Simulation summary

am-Al2O3 with a surface OH concentration of 7.2 per nm², C atom (bonded to 3 H and N; one of 4 alike) of intact adsorbed Mo(NtBu)2(NMe2)2, adsorbed at a surface density of 0.45 × 10¹⁴ per cm² / HSE06 ΔSCF on r²SCAN+rVV10 geometries (remark: its lab check passed, but had no case like this; one small patch, and a learned potential made the glass; the surface is metastable, as it has a lower form; at best metastable, as a reacted form is lower; a bond of the surface opens) / C 1s core-level binding energy (CLBE, from the surface's pre-adsorption vacuum level, aligned to one measured peak) 290.73 eV